Formula & Symmetry & Method & Result \\
\hline
CaSc2TiO6 & R3 & PBEsol & theoretical minimum direct band gap 3.554 eV \\
trigonal Hf2 S3 Se3 Zr1 & P3m1 & MACE-MPA-0+D3(BJ) (machine-learned potential) & atomic volume 23.1 A^3/atom \\
orthorhombic P1 S2 Y3 & Immm & LDA & formation energy per atom -2.19 eV/atom \\
rhombohedral NaSnAs (sodium tin arsenide) & R3m & PBEsol & formation energy per atom -0.31 eV/atom \\
CdSb2 & I4122 & LDA & atomic volume 29.3 A^3/atom \\
trigonal Hf2Ti2As (hafnium titanium arsenide) & P-3m1 & PBEsol & minimum optical phonon frequency ω_min at the Γ point (imaginary modes negative) 77.14 cm-1 \\
Cs2PbCl2At2 & I4/mmm & MS2 & average electron effective mass 0.34 mₑ \\
NbS2H & R3m & rev-vdW-DF2 & average electron effective mass 0.70 mₑ \\